DFT results

Crystal & Space group & Case & Theory & Lower local-mode energy ħω_⊥ of boron transverse to the path (frozen host) [meV] & Upper local-mode energy ħω_⊥ of boron transverse to the path (frozen host) [meV] \\
\hline
Ti5Si3 & P63/mcm, #193 & diffusion of interstitial boron, at the highest-energy transition state for diffusion along [001], B coordinated by 3 Ti and 1 Si & r2SCAN meta-GGA & 56 & 93 \\